When the (100) surface of Nb4Ru5Ni (C2/m) (13.4 Å film) is calculated with PBEsol, the workfunction is 3.8 eV.
We ran HSE06 on NiPZr4(101) (P4/mcc) (d_slab = 6.1 Å) and found that its workfunction is 3.4 eV.
When Ga2HfY2(100) (P4/mbm) (d_slab = 14.5 Å) is calculated with PBEsol, the workfunction is 3.2 eV.
We ran BEEF-vdW on CrZnZr2(110) (P4/mmm) (d_slab = 6.9 Å) and found that its workfunction is 4.3 eV.
We ran PBEsol+SOC on FeLaP2Ru(100) (I-4m2) (d_slab = 3.9 Å) and found that its workfunction is 4.4 eV.
We ran HSE06 on AlBaGeZn2(100) (I4mm) (d_slab = 13.3 Å) and found that its workfunction is 3.2 eV.
We ran PBEsol on the (0001) surface of TaSn2 (P6422) (14.8 Å film) and found that its workfunction is 4.3 eV.
When the (111) surface of WIr3 (Pm-3m) (8.9 Å film) is calculated with HSEsol, the workfunction is 5.6 eV.
We ran HSE06 on ScSnSr(100) (P4/nmm) (d_slab = 4.8 Å) and found that its workfunction is 2.7 eV.
We ran PBEsol on the (110) surface of Y5Bi4Se (I4/m) (13.7 Å film) and found that its workfunction is 3.8 eV.
We ran HSE06 on a (100)-cut slab of CrP2 (~7 Å thick, outermost Cr replaced by Mo) and found that its workfunction is 4.6 eV.
We ran SOGGA on Mg2RhSr(001) (Cmcm) (d_slab = 4.0 Å) (remark: doubtful) and found that its workfunction is 3.3 eV.
When CoCu2Pt(110) (P4mm) (d_slab = 5.6 Å) is calculated with PBEsol, the workfunction is 5.1 eV.
We ran MS-PBEl on Al3NbPd2(101) (P4/mmm) (d_slab = 11.3 Å) and found that its workfunction is 4.4 eV.
When Sn2YZn(100) (P4/nmm) (d_slab = 8.6 Å) is calculated with optB88-vdW, the workfunction is 3.8 eV.
When the (010) surface of Nb3CN2 (P21) (15.6 Å film) is calculated with r2SCAN+D3(BJ), the workfunction is 3.5 eV.
We ran PBEsol on Pd5Zr3(110) (P4/mmm) (d_slab = 9.7 Å) and found that its workfunction is 4.2 eV.
We ran r2SCAN on the (11-20) surface of HfZr2 (P6/mmm) (9.9 Å film) and found that its workfunction is 4.3 eV.
When AgGa2Sc2(010) (C2/m) (d_slab = 6.3 Å) is calculated with PBEsol, the workfunction is 4.1 eV.
We ran r2SCAN on Cu2Mg4Ni(0001) (R-3m) (d_slab = 21.0 Å) and found that its workfunction is 3.4 eV.
We ran HSE06 on L12 Fe3Ga(311) (d_slab = 5.4 Å) and found that its workfunction is 4.1 eV.
When CuY3(110) (P4/mmm) (d_slab = 7.3 Å) is calculated with HSE06, the workfunction is 2.9 eV.
When MnSbTe(001) (P2_1/c) (d_slab = 8.9 Å) is calculated with PBEsol (remark: doubtful), the workfunction is 4.7 eV.
When a (110) film of Ti6C5 (about 9 Å thick, with Hf for the outermost Ti) is calculated with PBEsol, the workfunction is 2.6 eV.